| Formula | Space group | Theory | dNN(Ce–Se) [Å] | dNN(Na–Se) [Å] | dNN(Cs–Se) [Å] |
|---|---|---|---|---|---|
| Ce3NaCs4Se8 | No. 166 | r2SCAN+rVV10 | 2.89 | 3.04 | 3.52 |